compound	space group	theory	remark	ΔE_mix vs. I4/mmm In and I4/mmm Sn [meV/atom]
In3Sn	No. 139	LDA	doubtful: it includes the strain energy of another functional's geometry	8.166